{"formula": "free-standing HfO2 slab (parent phase: monoclinic P21/c, orientation: (-111), cation layers: 6)", "case": "with 2 H2O taken up on each face, doped with 2 N for O and 1 O vacancy per 44 Å² cell, dopants in the second cation layer", "xc": "LDA on r²SCAN+rVV10 geometries", "remark": "not checked against measurements", "solution energy (taking up NH3 and giving off H2O) [eV per N]": 3.186}
{"formula": "polar o-phase (Pca21) ZrO2 (100) film with 6 layers of metal ions and vacuum on both sides", "case": "polar axis c, 1×2 cell, bare, doped with 1 N for O and 1 F for O per 51 Å² cell, dopants in the middle layers", "xc": "LDA on r²SCAN+rVV10 geometries", "remark": "not checked against measurements; the doped film is only metastable", "solution energy (taking up HF and NH3 and giving off H2O) [eV per N]": 1.797, "magnitude of the change on doping in the vacuum-level step [eV]": 0.13}